Calculated properties

Formula & Symmetry & Functional & Color coordinate L* & CIELAB red-green coordinate a* & CIE b* & CIELAB chroma \\
\hline
ZnGeAs2 & R3m & r2SCAN meta-GGA & 64 & 0.00 & -5 & 5 \\
MgZr$_2$Ta & Pmmm, orthorhombic & r2SCAN meta-GGA & 80 & 0.00 & 2 & 2 \\
Tl$_4$PbCdO$_8$ & R3m, rhombohedral & r2SCAN meta-GGA & 37 & 0.00 & -19 & 19 \\
Sc$_5$Zn$_2$Sb & I4/mcm, tetragonal & r2SCAN meta-GGA & 72 & 4 & 5 & 6 \\
Ba$_3$CaSb$_2$O$_6$ & P-3m1, trigonal & r2SCAN meta-GGA & 57 & 11 & 23 & 26 \\
MgAg$_2$Sb & P4/mmm, tetragonal & r2SCAN meta-GGA & 82 & -1 & -4 & 4 \\
Sr3Ag2Ga4 & C2/m & r2SCAN meta-GGA & 83 & -2 & 13 & 13 \\
LaRh5 & Imma & r2SCAN meta-GGA & 86 & -2 & 4 & 5 \\
La3Rh7Pd2 & R-3m & r2SCAN meta-GGA & 82 & 1 & 4 & 4 \\
MgAg2Ga & P4/mmm & r2SCAN meta-GGA & 86 & 1 & -1 & 2 \\
Cu$_2$HgGeTe$_2$Se$_2$ & Fmm2, orthorhombic & r²SCAN+rVV10 & 64 & 0.00 & 0.00 & 0.00 \\
V$_3$Ga & P4/mmm, tetragonal & r2SCAN meta-GGA & 80 & 1 & 1 & 1 \\